DFT results

HSE06 predicts that Ag₂HgGeSe₄ in I-4 has a calculated band gap of 0.8 eV. r2SCAN gives Mn₃O₄ in I4₁/amd a maximum atomic magnetic moment μ_max of 3.91 μB, a volume magnetization μ_0M of 0.00 T and an energy of the lowest non-ferromagnetic order relative to the ferromagnetic state of -84 meV per magnetic atom. When it is measured, the ordered moment is 3.64 μB (hausmannite, for Mn, 4.7 K, octahedral B site) and the saturation magnetisation is 0.274 T (body-centred tetragonal, 0 K). r2SCAN predicts that ErNbSi in P4/nmm has a formation enthalpy of -0.7 eV/atom. r2SCAN predicts that ullmannite-type PdSbTe has a ρ_0λ of 20.5 10⁻¹⁶ Ω m², a ρλ along the best axis of 20.5 10⁻¹⁶ Ω m², a (ρλ)_max (worst axis) of 20.5 10⁻¹⁶ Ω m² and a current spin polarization (I_maj − I_min)/(I_maj + I_min) of 0.00 %. HSE06+D3 gives CdZnTe2 in P-4m2 a HSE06 bulk modulus of 50 GPa, an elastic shear modulus μ at the HSE06 level of 18 GPa, an E (HSE06) of 49 GPa, an average speed of sound of 1.98 km s⁻¹ and a modulus of rigidity for the most compliant shear plane and direction of 11.3 GPa. r2SCAN predicts that the (21-30) surface of SrPt2B in P6222 has a specific surface energy of 1.1 J/m2. r2SCAN+rVV10 gives CdI2-type SiS₂ in P-3m1 a formation enthalpy of -0.7 eV/atom. Experiment gives SiS2 (Ibam) a formation enthalpy of -250.6 kJ/mol (298 K). r2SCAN+DMFT at 600 K with a fixed double counting, paramagnetic gives B19 MoIr in Pmma a gap in the paramagnetic DMFT spectral function of 0.0 eV, a DFT+DMFT mass enhancement factor of 1.07, a γ_DMFT per f.u. of 3.2 mJ/(mol K²), an instantaneous on-site magnetic moment m_inst (DMFT) of 1.747 μB and a long-lived local magnetic moment (DMFT) of 0.09 μB. Experiment gives MoIr (Pmma) a band gap of 0 eV (a metal, no gap). r2SCAN+U+rVV10 gives Tutton salt K₂Cu(SO₄)₂·6H₂O a calculated min. direct gap of 2.67 eV. r2SCAN predicts that Ho2Co2GeC in Immm (remark: 4f moments left out) has a net spin moment of 0.0 μB per atom. diffusion Monte Carlo on cohesion (with LDA's fixed nodes) gives C₄N₄S₃ in P2₁/m a cohesive energy E_coh from diffusion quantum Monte Carlo of 4.90 eV/atom. r2SCAN+U gives Cu₂NiSiO₅ in C2/c a calculated band gap of 1.3 eV.